Q: What does GGA-PBEsol give for ordered Al0.5In0.5O in I4mm (-1% [110] uniaxial strain)?
A: The softest optical mode frequency at q = 0 (negative if unstable) is 197.7 cm^-1, the average high-frequency dielectric constant is 4.896 and the zero-frequency electronic refractive index (directional average) is 2.213.

Q: What does GGA-PBEsol give for BiSeO in I4/mmm?
A: The Hill-averaged shear modulus GH is 19.51 GPa, the Young's modulus (Voigt–Reuss–Hill average) is 54.01 GPa, the elastic tensor component C11 is 132.1 GPa, the elastic tensor component C12 is 78.95 GPa and the elastic tensor component C13 is 43.66 GPa.

Q: What does mBJ give for ordered RbZnAs0.5Sb0.5 in P-6m2?
A: The directionally averaged hole effective mass (harmonic mean) is 0.210 m_0.

Q: What does GGA-PBEsol give for ordered In0.6Al0.4N in Imm2?
A: The formation enthalpy is -0.54 eV atom⁻¹.

Task: estimate the GGA-PBEsol result for SnPAsO6 in P312.
Answer: me* 0.40 m_0

Q: What does HSE06 give for dysprosium iridium silicide (DyIrSi3) in I4mm?
A: The near-Fermi-level density of states (DOS, window half-width ≈ 0.2 eV) is 0.211 states/eV per atom, the spin polarization near the Fermi level is -1.56 % and the max. atomic spin moment ms is 5.023 μB.
Experimentally, it has an ordered moment of 8.7 μB (for Dy, average moment, incommensurate modulated structure, 161Dy Mossbauer).

Task: estimate the WC result for PbSi4C5 in I-4.
Answer: calculated bandgap 1.83 eV

Task: estimate the HSE06 result for MgCN2 in Pnma.
Answer: calculated bandgap 5.73 eV

Q: What does MACE-MPA-0 (machine-learned potential) give for LaRuP in P4/nmm (remark: doubtful: it relaxed to a cell whose proportions differ from the given one's by over 8%)?
A: The compression modulus is 58 GPa.

Q: What does MACE-MPA-0 (machine-learned potential) give for intermetallic ZrAgAu4 in F-43m?
A: The Hill-averaged shear modulus GH is 34.49 GPa, the Young's modulus (Voigt–Reuss–Hill average) is 95.19 GPa, the elastic tensor component C11 is 158.2 GPa, the elastic tensor component C12 is 119.5 GPa, the elastic tensor component C44 is 50.72 GPa and the νH is 0.380.

Task: estimate the SevenNet-l3i5 (machine-learned potential) result for cadmium titanium bromide (CdTiBr6) in R-3.
Answer: Hill-averaged shear modulus GH 9.11 GPa, Young's modulus (Voigt–Reuss–Hill average) 23.35 GPa, elastic tensor component C11 26.54 GPa, elastic tensor component C12 8.41 GPa, elastic tensor component C13 14.31 GPa and elastic tensor component C33 39.08 GPa

Task: estimate the r²SCAN result for HfTi2SiC4 in P3m1 (biaxial ε∥ = +1.6%, (0001) plane).
Answer: average volume per atom 13.2 Å3/atom